Calculated properties

Calculations on InB3As2SbP in Pm with LDA yield an energy of formation of 0.30 eV/atom.
Calculations on LaRu2Ga3 intermetallic in P6/mmm with PBEsol yield an elastic constant C33 of 255.3 GPa, an elastic constant C44 of 62.91 GPa, a Drude plasma energy (mean over directions) of 3.864 eV, a Drude plasma energy (in the basal plane) of 3.064 eV, a Drude plasma energy (along c) of 5.101 eV and a resistivity times mean free path, ρλ (mean over directions) of 13.57 10⁻¹⁶ Ω m².
Calculations on KRbMg2Sb2 in P4mm with PBEsol yield a highest zone-centre vibration of the computed cell of 266.4 cm⁻¹.
With HSE06, we obtain for the lead magnesium sulfide Pb4MgS5 in R-3m (cell parameters taken from Pb4CdS5) (remark: without LO-TO splitting) a top optical phonon of 280 cm-1.
With HSE06, we obtain for the potassium lanthanum yttrium oxide K2LaYO4 in P2/m a computed band gap of 5.08 eV.
With LDA, we obtain for Fe2Pd3Zn intermetallic in P4/mmm a net moment of 1.09 μB/atom.
Calculations on the indium gallium aluminum oxide InGa2AlO6 in R-3 with PBEsol yield a birefringence (extraordinary less ordinary index) of -0.172.
Calculations on Pd3TeS3Se2 in Cm with HSE06 yield an energy of formation of -0.24 eV/atom.
With WC, we obtain for Hf2CN in Pmmn (remark: doubtful: it includes the strain energy of another functional's geometry) an energy of formation of -1.69 eV/atom.
Calculations on Ti5Ru intermetallic in P4/mmm with r²SCAN yield a density of 5.769 g/cm³, a mean distance to the nearest neighbour of 2.744 Å, a lattice constant a of 3.044 Å, a lattice constant c of 10.57 Å and a mean distance from the Ti site to its first shell of neighbours of 2.896 Å.
With HSEsol, we obtain for MnRh intermetallic in Pm-3m (under biaxial strain of +0.8% in the (110) plane) a computed band gap of 0.00 eV.
As measured, InCuS2 (I-42d) has a band gap of 1.53 eV (bulk). Calculations on CuAu-type InCuS2 with LDA (remark: doubtful: the gap is so narrow that the bands may be crossed or inverted) yield a computed smallest direct gap of 0.024 eV.
Calculations on Bi2ScO4Br in P4/mmm with WC yield a hole mass (harmonic mean over directions) of 0.830 m_e.
With PBEsol, we obtain for the rubidium tin gallium fluoride RbSnGaF6 in P1 a static permittivity of 16.4.
Calculations on the calcium germanide Ca2Ge3 in C2/m with r2SCAN+rVV10 yield a density of states within about 0.2 eV of the Fermi level of 0.493 states/eV per atom.
Calculations on the sodium hafnium tungsten oxide Na2HfWO6 in R-3 with HSE06 yield a volume of 12.0 Å³/atom.